r2SCAN meta-GGA run on Ca1 Ga1 Sr1 Zn1 (Amm2) finished: absorption of a small sphere in water (400 to 700 nm) = 34 μm²/μm³, absorption of a small sphere in water (700 to 1350 nm) = 5.9 μm²/μm³
r2SCAN meta-GGA run on As6 Ca4 Ir7 (Im-3m) finished: bulk modulus = 145 GPa
r2SCAN meta-GGA run on Gd1 In1 Ni1 (P-62m) finished: nearest neighbours (Ni–In) = 2.67 Å, nearest neighbours (Gd–Ni) = 2.95 Å
r2SCAN meta-GGA run on NaPr2(SO4)2F3 (C2/c) finished: mean electron effective mass = 4.70 m_e
r²SCAN+U+rVV10 run on Cl8 Cr1 Na5 (Cmmm) finished: mean Bader charge (Na) = 0.88 e, mean Bader charge (Cr) = 1.67 e, mean Bader charge (Cl) = -0.76 e
r2SCAN meta-GGA run on Na2 O7 Sr1 V2 (R32) finished: quadrupole coupling size (Sr) = 29.0 MHz, highest NQR line (Sr) = 4.83 MHz, field gradient Vzz (V) = 2.71 ×10²¹ V/m², field gradient's asymmetry (V) = 0.00, quadrupole coupling size (V) = 3.41 MHz, highest NQR line (V) = 0.731 MHz
r2SCAN meta-GGA run on Cr1 O6 Os1 Rb1 (P312) finished: energy above hull = 103 meV/atom, cohesive energy = 4.85 eV/atom, density = 4.99 g/cm³, formation energy with spin-orbit coupling = -1.587 eV/atom
r2SCAN meta-GGA run on Fe4 Hf3 P4 (Immm) finished: nearest neighbours (Fe–P) = 2.29 Å, nearest neighbours (Hf–P) = 2.64 Å
r2SCAN meta-GGA run on Ta2Si (ditantalum silicide) (Pnma) finished: nearest neighbours (Ta–Si) = 2.54 Å
r2SCAN meta-GGA run on Os1 Ta1 Zr1 (Imma) finished: field gradient Vzz (Zr) = 5.76 ×10²¹ V/m², field gradient's asymmetry (Zr) = 0.41, quadrupole coupling size (Zr) = 24.5 MHz, highest NQR line (Zr) = 7.14 MHz, field gradient Vzz (Ta) = 15.1 ×10²¹ V/m², field gradient's asymmetry (Ta) = 0.89
r2SCAN meta-GGA run on Ce3 N11 Si6 (P4bm) finished: volume = 12.5 Å³/atom
r²SCAN+rVV10 shifted to the HSE06 gap run on Cs2 I4 In1 Tl1 (P2/m) finished: onset of direct absorption at 1 per μm = 3.58 eV, calculated onset above band gap = 0.42 eV, onset of direct absorption at 10 per μm = 4.18 eV, direct absorption at 589 nm = 0.00 per μm, efficiency of an ideal solar cell 0.5 μm thick by direct absorption = 1.2 %
r²SCAN shifted to the HSE06 gap run on La3Sc2Ga3O12 (Ia-3d) finished: onset of direct absorption at 10 per μm = 6.68 eV, direct absorption at 589 nm = 0.00 per μm, efficiency of an ideal solar cell 0.5 μm thick by direct absorption = 0.0 %
r2SCAN meta-GGA run on Ba1 Ge2 La1 Ru2 (P4mm) finished: plasma frequency = 2.33 eV, rms Fermi velocity = 2.94 ×10⁵ m/s, resistivity times mean free path = 27.5 ×10⁻¹⁶ Ω m², lowest plasma frequency = 2.30 eV, highest plasma frequency = 2.38 eV, resistivity times mean free path along best axis = 24.9 ×10⁻¹⁶ Ω m²
r2SCAN meta-GGA run on Cu1 Ir1 Ni2 Sc4 (R-3m) finished: interband ε2 (3 eV) = 7.5, interband ε2 (5 eV) = 9.5
r2SCAN meta-GGA run on Ag1 O1 P2 Y2 (C2/m) finished: calculated least direct gap = 0.18 eV
r2SCAN meta-GGA run on Fe2Si (diiron silicide) (P4/mmm) finished: resistivity times mean free path along worst axis = 19.9 ×10⁻¹⁶ Ω m², spin polarisation of current = 9 %
r2SCAN meta-GGA run on MnCm6Si2S14 (P3) finished: calculated band gap with spin-orbit coupling = 1.73 eV
r2SCAN meta-GGA run on Ni8 Pt6 Zn1 (P-1) finished: net magnetic moment = 0.54 μB/atom
HSE06 hybrid DFT run on MgMnO(PO4) (Cc) finished: calculated least direct gap = 2.99 eV
r2SCAN meta-GGA run on Al6 Mo1 O16 Sr4 (I-4m2) finished: elastic constant (C11) = 128 GPa, elastic constant (C12) = 77.4 GPa, elastic constant (C13) = 74.2 GPa, elastic constant (C33) = 138 GPa, elastic constant (C44) = 58.3 GPa, elastic constant (C66) = 60.2 GPa
r²SCAN+U run on Cl9 Cs3 Li2 U1 (P-3m1) finished: sizes of spin moments (with spin-orbit coupling, U) = 1.77 μB, net spin moment (with spin-orbit coupling) = 1.90 μB per formula unit
r2SCAN meta-GGA run on Cu3 Pd3 Se8 (R-3m) finished: colour CIELAB (L*) = 80, colour CIELAB (a*) = -3, colour CIELAB (b*) = 2, colour CIELAB (C*) = 4
r2SCAN meta-GGA run on Ag1 Au1 Zn2 (Cm) finished: nearest neighbours (Au–Zn) = 2.69 Å, nearest neighbours (Zn–Zn) = 2.70 Å, nearest neighbours (Ag–Zn) = 2.72 Å